Q: What does r2SCAN give for neutral Pd on the P site (PdP) in ScPdP [Pnma, No. 62] (24 atoms per supercell, pure elements as reference)?
A: The defect formation enthalpy ΔHf is 2.53 eV.

Task: estimate the HSE06 result for a neutral As interstitial in Al8P7As [Pm] (32-atom cell, from the pure elements) (remark: doubtful: it includes the strain energy of another functional's geometry).
Answer: defect formation enthalpy ΔHf 4.41 eV

Q: What does PBEsol give for neutral Sc on the Zn site (ScZn) in MgSc2Zn [P4/mmm, No. 123] (32 atoms per supercell, pure elements as reference)?
A: The defect formation enthalpy ΔHf is 1.49 eV.

Task: estimate the TM result for the neutral Ag self-interstitial (Ag(i)) in Ag3VS3Se [R3m, No. 160] (32 atoms per supercell, pure elements as reference) (remark: doubtful: it includes the strain energy of another functional's geometry).
Answer: defect formation enthalpy ΔHf 0.86 eV

Q: What does r2SCAN give for a neutral Ag-on-In antisite (site 2 of 2) in Ti12AgIn3 [P4/mmm] (32-atom cell, from the pure elements)?
A: The defect formation enthalpy ΔHf is 1.10 eV.

Q: What does optB88-vdW give for a neutral vacancy on the Cu sublattice (VCu) (site 4 of 5) in LaCu10In [Pmmm, No. 47] (24 atoms per supercell, pure elements as reference) (remark: doubtful: it includes the strain energy of another functional's geometry)?
A: The defect formation enthalpy ΔHf is 0.26 eV.

Q: What does HSE06 give for a neutral Rh vacancy in Zr4RuRh [P4/mmm] (24-atom cell, from the pure elements) (remark: doubtful: it includes the strain energy of another functional's geometry)?
A: The defect formation enthalpy ΔHf is 2.65 eV.

Task: estimate the PBEsol result for neutral Sn on the Mn site (SnMn) in CuMnSnSe4 [Imma, No. 74] (28 atoms per supercell, pure elements as reference).
Answer: defect formation enthalpy ΔHf 0.21 eV